With one-shot HSE06 on r²SCAN+rVV10 orbitals and geometries, we obtain for a substrate-free HfO2 film 6 cation layers thick, cut parallel to the (-111) plane of the monoclinic P21/c crystal (bare, doped with 2 N for O and 1 O vacancy per 44 Å² cell, dopants in the second cation layer) (remark: not checked against measurements; the k-mesh can miss a band edge) an ionization energy of the surface near the dopants of 7.68 eV, an ionization energy at the surface far from the dopants of 7.35 eV, a χ (dopant-side surface) of 3.22 eV, an E_vac − E_CBM at the far surface of 2.89 eV and a computed energy gap (counting any surface states) of 4.46 eV.
Calculations on a free-standing (010) film of 6 cation layers cut from monoclinic (P21/c) ZrO2 (with 1 HF taken up on each face per 27 Å² cell) with HSE06 on r²SCAN+rVV10 geometries (remark: this method missed its lab check; sensitive to the arrangement of H; the k-mesh can miss a band edge) yield a bulk-referenced ionization potential (average of the two surfaces) of 8.59 eV.
With HSE06 on r²SCAN+rVV10 geometries, we obtain for a substrate-free Hf0.5Zr0.5O2 film 6 cation layers thick, cut parallel to the (100) plane of the monoclinic P21/c crystal (alternating Hf/Zr layers, coverage of 2 HF per 27 Å² surface cell on each side) (remark: not checked against measurements; sensitive to the arrangement of H; the k-mesh can miss a band edge) an ionization energy averaged over both surfaces of 8.78 eV, a depth of the conduction band minimum below the vacuum level, averaged over both faces of 3.25 eV and a computed energy gap (counting any surface states) of 5.53 eV.
Calculations on an unsupported w-ZnO(10-10) film (P6_3mc, 6 cation layers) (cell: 2×1, cell area: 34 Å², NH3 uptake: 1 per face per cell) with one-shot HSE06 on r²SCAN+rVV10 orbitals and geometries (remark: this method missed its lab check; sensitive to the arrangement of H; the k-mesh can miss a band edge) yield a bulk-based ionization potential (IP) of the surface with higher E_vac of 5.15 eV and an E_vac − E_VBM(bulk) on the side with the lower vacuum level of 5.12 eV.